DFT results

tetragonal Fe4RuIr5 [P4/mmm], Ir-193 Moessbauer spectrometry / r2SCAN / ⟨δ⟩ relative to Ir metal 0.62 mm/s
Mg4Ir7As6 [Im-3m], 193Ir Mössbauer spectrum / r2SCAN / ⟨δ⟩ relative to Ir metal -1.02 mm/s